Computed values

PBEsol (partly with r2SCAN force constants) + T-matrix and Boltzmann transport predicts that a Fe interstitial defect in zinc-blende gallium arsenide in F-43m, #216 (neutral, 2 unpaired electrons) (remark: the same calculation in r2SCAN missed its lab check; leaves out scattering by the defect's spin or reorientation) has a lattice contribution to the thermal conductivity at 300 K with 1 × 10¹⁷ defects per cm³ of 35.9 W/mK, a phonon heat conductivity for 1 × 10¹⁸ defects per cubic centimetre at 300 K of 35.5 W/mK, a lattice thermal conductivity at 300 K for a defect concentration of 1 × 10¹⁹ cm⁻³ of 32.4 W/mK, a κL at 300 K with 1 × 10²⁰ defects/cm³ of 21.9 W/mK and a lattice part of the thermal conductivity at 300 K with 1 × 10²¹ defects per cm³ of 9.90 W/mK. HSE06 (partly with r2SCAN force constants) + T-matrix and Boltzmann transport gives a Ce-for-Al substitution in wurtzite aluminum nitride (charge +1, no free-carrier scattering, averaged over directions) (remark: the same calculation in r2SCAN missed its lab check on dopants that give free carriers; the defect's scattering is probably a little low) a lattice contribution to the thermal conductivity at 300 K with 1 × 10¹⁷ defects per cm³ of 336 W/mK, a phonon heat conductivity for 1 × 10¹⁸ defects per cubic centimetre at 300 K of 315 W/mK, a lattice thermal conductivity at 300 K for a defect concentration of 1 × 10¹⁹ cm⁻³ of 244 W/mK, a κL at 300 K with 1 × 10²⁰ defects/cm³ of 110 W/mK and a lattice part of the thermal conductivity at 300 K with 1 × 10²¹ defects per cm³ of 28.1 W/mK. r2SCAN + T-matrix and Boltzmann transport predicts that a Bi-for-C substitution in 4H-silicon carbide (4H polytype, hexagonal (h) C site, charge +1, no free-carrier scattering, 1e20 defects/cm³, averaged over directions) (remark: this method missed its lab check on dopants that give free carriers; the defect's scattering is probably a little low) has a lattice thermal conductivity κL at 300 K for a boundary mean free path of 20 nm of 23.9 W/mK, a lattice thermal conductivity κL at 300 K for a boundary mean free path of 100 nm of 49.5 W/mK and a lattice thermal conductivity κL at 300 K for a boundary mean free path of 1000 nm of 75.8 W/mK. HSE06 (partly with r2SCAN force constants) + T-matrix and Boltzmann transport gives a Sb-for-Sn substitution in rutile tin dioxide in P42/mnm, #136 (charge +1, no free-carrier scattering, 1e20 defects/cm³) (remark: the same calculation in r2SCAN missed its lab check on dopants that give free carriers; the defect's scattering is probably a little low) a lattice thermal conductivity perpendicular to the c axis at 300 K of 39.2 W/mK and a lattice thermal conductivity along the c axis at 300 K of 58.7 W/mK. PBEsol (partly with r2SCAN force constants) + T-matrix and Boltzmann transport predicts that a H interstitial defect in zinc-blende boron phosphide in F-43m, #216 (charge -1, no free-carrier scattering, 1e20 defects/cm³) (remark: the same calculation in r2SCAN missed its lab check on dopants that give free carriers; from a small supercell, whose images affect the defect strongly) has a lattice thermal conductivity κL at 300 K for a boundary mean free path of 20 nm of 29.1 W/mK, a lattice thermal conductivity κL at 300 K for a boundary mean free path of 100 nm of 74.2 W/mK and a lattice thermal conductivity κL at 300 K for a boundary mean free path of 1000 nm of 167 W/mK. r2SCAN + T-matrix and Boltzmann transport predicts that an As interstitial defect in β-silicon nitride in P63/m, #176 (charge +2, 1 unpaired electron, no free-carrier scattering, 1e20 defects/cm³) (remark: this method missed its lab check on dopants that give free carriers; the defect's scattering is probably a little low; leaves out scattering by the defect's spin or reorientation; this method makes the pure crystal's conductivity far too high; rough, as an atom is too loosely held to be harmonic) has a lattice thermal conductivity perpendicular to the c axis at 300 K of 88.9 W/mK and a lattice thermal conductivity along the c axis at 300 K of 192 W/mK. HSE06 (partly with r2SCAN force constants) + T-matrix and Boltzmann transport predicts that a Fe-for-B substitution in zinc-blende boron nitride (charge +1, no free-carrier scattering, 1e20 defects/cm³) (remark: the same calculation in r2SCAN missed its lab check on dopants that give free carriers; the defect's scattering is probably a little low; from a small supercell, whose images affect the defect strongly) has a lattice thermal conductivity κL at 300 K for a boundary mean free path of 20 nm of 58.4 W/mK, a lattice thermal conductivity κL at 300 K for a boundary mean free path of 100 nm of 143 W/mK and a lattice thermal conductivity κL at 300 K for a boundary mean free path of 1000 nm of 251 W/mK. HSE06 (partly with r2SCAN force constants) + T-matrix and Boltzmann transport predicts that an Y-for-Mg substitution in B1 magnesium oxide (charge +1, no free-carrier scattering, 1e20 defects/cm³) (remark: the same calculation in r2SCAN missed its lab check on dopants that give free carriers; the defect's scattering is probably a little low) has a lattice thermal conductivity κL at 300 K for a boundary mean free path of 20 nm of 16.0 W/mK, a lattice thermal conductivity κL at 300 K for a boundary mean free path of 100 nm of 24.2 W/mK and a lattice thermal conductivity κL at 300 K for a boundary mean free path of 1000 nm of 32.2 W/mK. PBEsol (partly with r2SCAN force constants) + T-matrix and Boltzmann transport predicts that a Fe-for-Ge substitution in zinc-blende Ge0.5Si0.5 (ordered model, neutral, 1e20 defects/cm³) (remark: the same calculation in r2SCAN missed its lab check; from a small supercell, whose images affect the defect strongly; the real, disordered material conducts heat much less well) has a lattice thermal conductivity κL at 300 K for a boundary mean free path of 20 nm of 8.03 W/mK, a lattice thermal conductivity κL at 300 K for a boundary mean free path of 100 nm of 18.1 W/mK and a lattice thermal conductivity κL at 300 K for a boundary mean free path of 1000 nm of 37.1 W/mK. r2SCAN + T-matrix and Boltzmann transport gives substitutional Au in diamond cubic silicon (charge +1, no free-carrier scattering, 1e20 defects/cm³) (remark: this method missed its lab check on dopants that give free carriers; rough, as its electronic state depends on the k-points; rough, as an atom is too loosely held to be harmonic; sensitive to a small gap between the defect's levels) a phonon thermal conductivity at 300 K with the defect's mass mismatch but unchanged force constants of 58.8 W/mK and a κL (300 K, defect IFC perturbation only) of 38.3 W/mK. r2SCAN + T-matrix and Boltzmann transport predicts that a Sb-for-In substitution in ZB indium arsenide (charge +2, no free-carrier scattering) (remark: this method missed its lab check on dopants that give free carriers; the defect's scattering is probably a little low; the host's gap nearly or wholly closes in this functional) has a lattice contribution to the thermal conductivity at 300 K with 1 × 10¹⁷ defects per cm³ of 24.2 W/mK, a phonon heat conductivity for 1 × 10¹⁸ defects per cubic centimetre at 300 K of 24.1 W/mK, a lattice thermal conductivity at 300 K for a defect concentration of 1 × 10¹⁹ cm⁻³ of 23.4 W/mK, a κL at 300 K with 1 × 10²⁰ defects/cm³ of 19.3 W/mK and a lattice part of the thermal conductivity at 300 K with 1 × 10²¹ defects per cm³ of 11.6 W/mK. PBEsol (partly with r2SCAN force constants) + T-matrix and Boltzmann transport gives a S-for-P substitution in zinc-blende aluminum phosphide (charge +1, no free-carrier scattering, 1e20 defects/cm³) (remark: the same calculation in r2SCAN missed its lab check on dopants that give free carriers) a phonon thermal conductivity at 300 K with the defect's mass mismatch but unchanged force constants of 82.6 W/mK. r2SCAN + T-matrix and Boltzmann transport gives a Sb-for-Al substitution in zinc-blende aluminum arsenide (charge +2, no free-carrier scattering, 1e20 defects/cm³) (remark: this method missed its lab check on dopants that give free carriers; the defect's scattering is probably a little low) a κL (300 K, defect IFC perturbation only) of 62.6 W/mK. PBEsol (partly with r2SCAN force constants) + T-matrix and Boltzmann transport gives Mn on Ga's site in wurtzite GaN in P63mc (neutral, 4 unpaired electrons, averaged over directions) (remark: the same calculation in r2SCAN missed its lab check; leaves out scattering by the defect's spin or reorientation; from a small supercell, whose images affect the defect strongly; sensitive to a small gap between the defect's levels) a lattice contribution to the thermal conductivity at 300 K with 1 × 10¹⁷ defects per cm³ of 224 W/mK, a phonon heat conductivity for 1 × 10¹⁸ defects per cubic centimetre at 300 K of 222 W/mK, a lattice thermal conductivity at 300 K for a defect concentration of 1 × 10¹⁹ cm⁻³ of 207 W/mK, a κL at 300 K with 1 × 10²⁰ defects/cm³ of 133 W/mK and a lattice part of the thermal conductivity at 300 K with 1 × 10²¹ defects per cm³ of 46.3 W/mK. PBEsol (partly with r2SCAN force constants) + T-matrix and Boltzmann transport predicts that a Re-for-Al substitution in corundum (alumina) (charge +1, 3 unpaired electrons, no free-carrier scattering, averaged over directions) (remark: the same calculation in r2SCAN missed its lab check on dopants that give free carriers; the defect's scattering is probably a little low; leaves out scattering by the defect's spin or reorientation; may not be converged in the phonon mesh) has a lattice contribution to the thermal conductivity at 300 K with 1 × 10¹⁷ defects per cm³ of 36.4 W/mK, a phonon heat conductivity for 1 × 10¹⁸ defects per cubic centimetre at 300 K of 36.1 W/mK, a lattice thermal conductivity at 300 K for a defect concentration of 1 × 10¹⁹ cm⁻³ of 33.6 W/mK, a κL at 300 K with 1 × 10²⁰ defects/cm³ of 24.1 W/mK and a lattice part of the thermal conductivity at 300 K with 1 × 10²¹ defects per cm³ of 10.4 W/mK. HSE06 (partly with r2SCAN force constants) + T-matrix and Boltzmann transport predicts that a Nb-for-Ga substitution in monoclinic gallium oxide (octahedral Ga site, charge +2, no free-carrier scattering, 1e20 defects/cm³, averaged over directions) (remark: the same calculation in r2SCAN missed its lab check on dopants that give free carriers; the defect's scattering is probably a little low) has a lattice thermal conductivity κL at 300 K for a boundary mean free path of 20 nm of 4.87 W/mK, a lattice thermal conductivity κL at 300 K for a boundary mean free path of 100 nm of 7.41 W/mK and a lattice thermal conductivity κL at 300 K for a boundary mean free path of 1000 nm of 11.0 W/mK. PBEsol (partly with r2SCAN force constants) + T-matrix and Boltzmann transport predicts that a Ru-for-In substitution in ZB indium phosphide (charge +1, no free-carrier scattering, 1e20 defects/cm³) (remark: the same calculation in r2SCAN missed its lab check on dopants that give free carriers; the defect's scattering is probably a little low; from a small supercell, whose images affect the defect strongly) has a lattice thermal conductivity κL at 300 K for a boundary mean free path of 20 nm of 3.55 W/mK, a lattice thermal conductivity κL at 300 K for a boundary mean free path of 100 nm of 7.68 W/mK and a lattice thermal conductivity κL at 300 K for a boundary mean free path of 1000 nm of 16.2 W/mK. r2SCAN + T-matrix and Boltzmann transport gives O on P's site in zinc-blende GaP in F-43m (charge -1, no free-carrier scattering, 1e20 defects/cm³) (remark: this method missed its lab check on dopants that give free carriers; the defect's scattering is probably a little low) a lattice thermal conductivity κL at 300 K for a boundary mean free path of 20 nm of 5.93 W/mK, a lattice thermal conductivity κL at 300 K for a boundary mean free path of 100 nm of 12.4 W/mK and a lattice thermal conductivity κL at 300 K for a boundary mean free path of 1000 nm of 23.4 W/mK. r2SCAN + T-matrix and Boltzmann transport gives B on Ga's site in ZnInGaO4 in R3m (ordered model, charge +2, B relaxed off the site, no free-carrier scattering, 1e20 defects/cm³, averaged over directions) (remark: this method missed its lab check on dopants that give free carriers; the real, disordered material conducts heat much less well) a phonon thermal conductivity at 300 K with the defect's mass mismatch but unchanged force constants of 24.0 W/mK. HSE06 (partly with r2SCAN force constants) + T-matrix and Boltzmann transport gives Sn on C's site in C in Fd-3m (neutral, 1e20 defects/cm³) (remark: the same calculation in r2SCAN missed its lab check; from a small supercell, whose images affect the defect strongly) a phonon thermal conductivity at 300 K with the defect's mass mismatch but unchanged force constants of 566 W/mK and a κL (300 K, defect IFC perturbation only) of 1010 W/mK. r2SCAN + T-matrix and Boltzmann transport gives W on Ge's site in diamond-cubic Ge in Fd-3m (neutral, 2 unpaired electrons) (remark: this method missed its lab check; leaves out scattering by the defect's spin or reorientation) a lattice contribution to the thermal conductivity at 300 K with 1 × 10¹⁷ defects per cm³ of 60.3 W/mK, a phonon heat conductivity for 1 × 10¹⁸ defects per cubic centimetre at 300 K of 59.5 W/mK, a lattice thermal conductivity at 300 K for a defect concentration of 1 × 10¹⁹ cm⁻³ of 54.1 W/mK, a κL at 300 K with 1 × 10²⁰ defects/cm³ of 36.4 W/mK and a lattice part of the thermal conductivity at 300 K with 1 × 10²¹ defects per cm³ of 14.9 W/mK. r2SCAN + T-matrix and Boltzmann transport predicts that a Si-for-As substitution in cubic boron arsenide in F-43m, #216 (charge -1, no free-carrier scattering, 1e20 defects/cm³) (remark: this method missed its lab check on dopants that give free carriers) has a lattice thermal conductivity κL at 300 K for a boundary mean free path of 20 nm of 20.4 W/mK, a lattice thermal conductivity κL at 300 K for a boundary mean free path of 100 nm of 63.1 W/mK and a lattice thermal conductivity κL at 300 K for a boundary mean free path of 1000 nm of 158 W/mK. HSE06 (partly with r2SCAN force constants) + T-matrix and Boltzmann transport gives Ge on Zn's site in wurtzite ZnO in P63mc (charge +2, no free-carrier scattering, 1e20 defects/cm³) (remark: the same calculation in r2SCAN missed its lab check on dopants that give free carriers; the defect's scattering is probably a little low) a lattice thermal conductivity perpendicular to the c axis at 300 K of 41.7 W/mK and a lattice thermal conductivity along the c axis at 300 K of 42.2 W/mK. HSE06 (partly with r2SCAN force constants) + T-matrix and Boltzmann transport gives a Sr-for-In substitution in bixbyite indium oxide (S6-symmetric In site, charge -1, no free-carrier scattering, 1e20 defects/cm³) (remark: the same calculation in r2SCAN missed its lab check on dopants that give free carriers; the defect's scattering is probably a little low) a lattice thermal conductivity κL at 300 K for a boundary mean free path of 20 nm of 3.60 W/mK, a lattice thermal conductivity κL at 300 K for a boundary mean free path of 100 nm of 5.77 W/mK and a lattice thermal conductivity κL at 300 K for a boundary mean free path of 1000 nm of 9.49 W/mK.